First-principles data

MgHf4Nb6Sn4C8 in P2/m, compare: mixture | PBEsol against the same mixture relaxed again | E(compound) − E(competing-phase mixture) in PBEsol 17 meV/atom
Be₂C₂Ta in P-3m1, compare: mixture | PBEsol against the same mixture relaxed again | E(compound) − E(competing-phase mixture) in PBEsol 52 meV/atom
GeKO₂Te₂Ti₄ in P4/mmm, compare: mixture | PBEsol against the same mixture relaxed again | E(compound) − E(competing-phase mixture) in PBEsol 43 meV/atom
Ge₃La₅ in P6₃/mcm, compare: mixture | PBEsol against the same mixture relaxed again | E(compound) − E(competing-phase mixture) in PBEsol 30 meV/atom